First-principles data

Hf3IrRh2 [P-3m1] was studied in DFT-r2SCAN, where its field gradient Vzz (Ir) equals 0.87 ×10²¹ V/m², its field gradient's asymmetry (Ir) equals 0.00, its quadrupole coupling size (Ir) equals 17.1 MHz and its highest NQR line (Ir) equals 8.57 MHz.
Within DFT-r2SCAN, the Cu 2p core level of triclinic copper(II) tungstate (reference: copper, in space group 225) (remark: Divalent Cu's line probably comes out about 2 eV too low, so even the shift's sign may be wrong) is found to have a binding energy from the valence band top of 930.62 eV, a binding energy shift of -2.08 eV and a screening part of the shift of -1.37 eV.
BiClH4 [P21/m] was studied in r²SCAN+rVV10 shifted to the HSE06 gap, where its onset of direct absorption at 10 per μm equals 2.51 eV and its direct absorption at 589 nm equals 5.2 per μm.
As2C2MnTi3 [P3m1] was studied in r²SCAN + spin-orbit coupling, where its orbital moments (spins along c, Mn) equals 0.012 μB and its orbital moments (spins along a, Mn) equals 0.015 μB.